Simulation summary

Within ωB97M-V/SMD//B3LYP-D4 with no outer waters, the [MoO2(C3H5O3)(OH)(H2O)] species in an aqueous medium (distorted octahedral, singlet, ligand bound by 1 alcohol O and 1 carboxyl O, protonated at carboxyl O; ligand, in any protonation state: L-lactate) is found to have an intrinsic atomic orbital charge on Mo of 1.87 e, an intrinsic atomic orbital charge on the L-lactate ligand of -0.3 e, an intrinsic atomic orbital charge on the water ligand of 0.11 e, a mean intrinsic atomic orbital charge per oxo ligand of -0.63 e, an intrinsic atomic orbital charge on the hydroxide ligand of -0.41 e and an intrinsic atomic orbital charge on the most positive H of 0.444 e.
Within ωB97M-V/SMD//B3LYP-D4 with no outer waters, the [MoO2F(OH)(H2O)2] species in an aqueous medium (dist. oct., spin mult. 1) is found to have an intrinsic atomic orbital charge on Mo of 1.93 e, an intrinsic atomic orbital charge on the F ligand of -0.58 e, a mean intrinsic atomic orbital charge per oxo ligand of -0.60 e, an intrinsic atomic orbital charge on the hydroxide ligand of -0.40 e, a mean intrinsic atomic orbital charge per water ligand of 0.13 e and an intrinsic atomic orbital charge on the most positive H of 0.435 e.
Within ωB97M-V/SMD//B3LYP-D4 with no outer waters, the [MoOF4(OH)]²⁻ anion in water (octahedral, S = 1/2) is found to have an intrinsic atomic orbital charge on Mo of 1.92 e, a mean intrinsic atomic orbital charge per F ligand of -0.68 e, an intrinsic atomic orbital charge on the oxo ligand of -0.66 e, an intrinsic atomic orbital charge on the hydroxide ligand of -0.54 e, an intrinsic atomic orbital charge on the most positive H of 0.382 e and a spin population on Mo of 0.95.
Within ωB97M-V/SMD//B3LYP-D4 with no outer waters, the [MoCl3(OH)(H2O)2] species in an aqueous medium (triplet state, octahedral geometry) is found to have an intrinsic atomic orbital charge on Mo of 1.41 e, a mean intrinsic atomic orbital charge per Cl ligand of -0.49 e, a mean intrinsic atomic orbital charge per water ligand of 0.17 e, an intrinsic atomic orbital charge on the hydroxide ligand of -0.28 e, an intrinsic atomic orbital charge on the most positive H of 0.443 e and a spin population on Mo of 1.86.
the [MoO3(C6H4O2)]²⁻ anion in water (distorted trigonal bipyramidal, singlet, ligand bound by 2 phenolic O; ligand, in any protonation state: catecholate) was studied in ωB97M-V/SMD//B3LYP-D4 with no outer waters, where its intrinsic atomic orbital charge on Mo equals 1.82 e, its intrinsic atomic orbital charge on the catecholate ligand equals -1.32 e and its mean intrinsic atomic orbital charge per oxo ligand equals -0.83 e.
Within ωB97M-V/SMD//B3LYP-D4 with no outer waters, aqueous [MoO3(C6H5O)(OH)]²⁻ (trigonal bipyramidal, singlet, ligand bound by 1 phenolic O; ligand, in any protonation state: phenolate) is found to have an intrinsic atomic orbital charge on Mo of 1.85 e, an intrinsic atomic orbital charge on the phenolate ligand of -0.70 e, a mean intrinsic atomic orbital charge per oxo ligand of -0.86 e, an intrinsic atomic orbital charge on the hydroxide ligand of -0.58 e and an intrinsic atomic orbital charge on the most positive H of 0.378 e.
Within ωB97M-V/SMD//B3LYP-D4 with no outer waters, [MoOCl(OH)3(H2O)]⁻ in aqueous solution (distorted octahedral geometry, doublet spin state) is found to have an intrinsic atomic orbital charge on Mo of 1.70 e, an intrinsic atomic orbital charge on the Cl ligand of -0.61 e, an intrinsic atomic orbital charge on the oxo ligand of -0.61 e, a mean intrinsic atomic orbital charge per hydroxide ligand of -0.51 e, an intrinsic atomic orbital charge on the water ligand of 0.06 e and an intrinsic atomic orbital charge on the most positive H of 0.415 e.
Within ωB97M-V/SMD//B3LYP-D4 with no outer waters, aqueous [MoO2Cl(OH)(H2O)2] (distorted octahedral, singlet) is found to have an intrinsic atomic orbital charge on Mo of 1.78 e, an intrinsic atomic orbital charge on the Cl ligand of -0.52 e, a mean intrinsic atomic orbital charge per water ligand of 0.13 e, a mean intrinsic atomic orbital charge per oxo ligand of -0.57 e, an intrinsic atomic orbital charge on the hydroxide ligand of -0.38 e and an intrinsic atomic orbital charge on the most positive H of 0.436 e.
Within ωB97M-V/SMD//B3LYP-D4 with no outer waters, the [MoO(OH)3(H2O)] species in an aqueous medium (distorted trigonal bipyramidal, doublet) is found to have an intrinsic atomic orbital charge on Mo of 1.84 e, a mean intrinsic atomic orbital charge per hydroxide ligand of -0.47 e, an intrinsic atomic orbital charge on the oxo ligand of -0.63 e, an intrinsic atomic orbital charge on the water ligand of 0.20 e, an intrinsic atomic orbital charge on the most positive H of 0.447 e and a spin population on Mo of 0.99.
Within ωB97M-V/SMD//B3LYP-D4 with no outer waters, the [MoF3(H2O)3] species in an aqueous medium (octahedral, S = 3/2) is found to have an intrinsic atomic orbital charge on Mo of 1.55 e, a mean intrinsic atomic orbital charge per F ligand of -0.68 e, a mean intrinsic atomic orbital charge per water ligand of 0.17 e, an intrinsic atomic orbital charge on the most positive H of 0.441 e and a spin population on Mo of 2.78.
[MoCl6]⁻ in aqueous solution (octahedral, S = 1/2) was studied in ωB97M-V/SMD//B3LYP-D4 with no outer waters, where its intrinsic atomic orbital charge on Mo equals 1.25 e, its mean intrinsic atomic orbital charge per Cl ligand equals -0.38 e and its spin population on Mo equals 0.91.
Within ωB97M-V/SMD//B3LYP-D4 with no outer waters, aqueous [Mo(H2O)6]³⁺ (octahedral, quartet) is found to have an intrinsic atomic orbital charge on Mo of 1.62 e, a mean intrinsic atomic orbital charge per water ligand of 0.23 e, an intrinsic atomic orbital charge on the most positive H of 0.454 e and a spin population on Mo of 2.89.
[MoO2F2(OH)2]3− in water (distorted octahedral geometry, doublet spin state) was studied in ωB97M-V/SMD//B3LYP-D4 with no outer waters, where its intrinsic atomic orbital charge on Mo equals 1.75 e, its mean intrinsic atomic orbital charge per F ligand equals -0.76 e, its mean intrinsic atomic orbital charge per hydroxide ligand equals -0.68 e, its mean intrinsic atomic orbital charge per oxo ligand equals -0.93 e, its intrinsic atomic orbital charge on the most positive H equals 0.361 e and its spin population on Mo equals 0.84.
the [MoO(NH3)(OH)3(H2O)] species in an aqueous medium (distorted octahedral geometry, doublet spin state) was studied in ωB97M-V/SMD//B3LYP-D4 with no outer waters, where its intrinsic atomic orbital charge on Mo equals 1.78 e, its intrinsic atomic orbital charge on the ammonia ligand equals 0.25 e, its intrinsic atomic orbital charge on the oxo ligand equals -0.61 e, its mean intrinsic atomic orbital charge per hydroxide ligand equals -0.50 e, its intrinsic atomic orbital charge on the water ligand equals 0.09 e and its intrinsic atomic orbital charge on the most positive H equals 0.423 e.
Within ωB97M-V/SMD//B3LYP-D4 with no outer waters, the [MoO2(OH)2(H2O)] species in an aqueous medium (distorted trigonal bipyramidal, singlet) is found to have an intrinsic atomic orbital charge on Mo of 1.93 e, a mean intrinsic atomic orbital charge per oxo ligand of -0.63 e, a mean intrinsic atomic orbital charge per hydroxide ligand of -0.39 e, an intrinsic atomic orbital charge on the water ligand of 0.10 e and an intrinsic atomic orbital charge on the most positive H of 0.430 e.
Within ωB97M-V/SMD//B3LYP-D4 with no outer waters, the [MoCl3(H2O)3] species in an aqueous medium (octahedral, S = 3/2) is found to have an intrinsic atomic orbital charge on Mo of 1.22 e, a mean intrinsic atomic orbital charge per Cl ligand of -0.58 e, a mean intrinsic atomic orbital charge per water ligand of 0.18 e, an intrinsic atomic orbital charge on the most positive H of 0.442 e and a spin population on Mo of 2.82.
aqueous [MoO4]²⁻ (tetrahedral, singlet) was studied in ωB97M-V/SMD//B3LYP-D4 with no outer waters, where its intrinsic atomic orbital charge on Mo equals 1.81 e and its mean intrinsic atomic orbital charge per oxo ligand equals -0.95 e.
aqueous [MoO2(C6H6O7)(OH)]⁻ (distorted octahedral, singlet, ligand bound by 1 alcohol O and 2 carboxyl O, protonated at carboxyl O ×2; ligand, in any protonation state: citrate) was studied in ωB97M-V/SMD//B3LYP-D4 with no outer waters, where its intrinsic atomic orbital charge on Mo equals 1.86 e, its intrinsic atomic orbital charge on the citrate ligand equals -1.14 e, its mean intrinsic atomic orbital charge per oxo ligand equals -0.65 e, its intrinsic atomic orbital charge on the hydroxide ligand equals -0.41 e and its intrinsic atomic orbital charge on the most positive H equals 0.436 e.
Within ωB97M-V/SMD//B3LYP-D4 with no outer waters, the [MoO2(C2H5O2)(OH)(H2O)] species in an aqueous medium (distorted octahedral, singlet, ligand bound by 1 alcohol O and 1 alcohol OH, protonated at coordinated alcohol O; ligand, in any protonation state: ethylene glycol) is found to have an intrinsic atomic orbital charge on Mo of 1.86 e, an intrinsic atomic orbital charge on the ethylene glycol ligand of -0.27 e, an intrinsic atomic orbital charge on the water ligand of 0.10 e, an intrinsic atomic orbital charge on the hydroxide ligand of -0.43 e, a mean intrinsic atomic orbital charge per oxo ligand of -0.64 e and an intrinsic atomic orbital charge on the most positive H of 0.428 e.